Simulation summary

Formula & Space group & Case & Functional & DOS within ~0.4 eV of E$_F$ [states/eV per atom] \\
\hline
ZrTiN$_2$ & P4/mmm, no. 123 & neutral zirconium monovacancy, under +1.5% of biaxial strain in the (001) plane, 32-atom cell & r2SCAN meta-GGA & 0.379 \\